Calculations on Ba6Sn2Ge [#189] with r2SCAN meta-GGA yield a states at Fermi level with spin-orbit coupling of 0.02 per eV per atom. With r2SCAN+U+rVV10, we obtain for NaMo6Cl13 [P-1] a hole mass (at 5° from a) of 8.3 m_e, a hole mass (at 18° from [111]) of 28 m_e and a hole mass (at 18° from [01−1]) of 41 m_e.